DFT results

At the mBEEF level, AlNbC2 (11-20) [R-3m] (9.3 Å film) shows a work function of 4.40 eV.
At the DFT (PBEsol) level, MgPd3Cu2 (10-10) [P-3m1] (11.1 Å film) (remark: doubtful: the k-mesh, or the interpolation on it, may be too coarse) shows a work function of 4.67 eV.